Calculated properties

Formula & Space group & System & Method & Remark & M$_{tot}$ per cell [μB] & max. atomic spin moment m$_s$ [μB] \\
\hline
trigonal ScK$_2$CsP$_2$O$_8$ & P$\bar{3}$m1 & Sr replacing K, 1 in every 4 substituted & r2SCAN+D3(BJ)-ATM & doubtful & 0.440 & 0.441 \\
MnBiVO5 & P-1 & Mo substituting for V, 1 in 4 & DFT-r2SCAN & - & 1 & 4.287 \\
wurtzite zinc(II) selenide & - & Pd replacing Zn, 1 in every 18 substituted & r2SCAN+rVV10 & - & 2 & 0.828 \\
tetragonal MnLaSiN & P4/nmm & Zn replacing Mn, 1 in every 8 substituted & HSEsol & - & 18.86 & 3.485 \\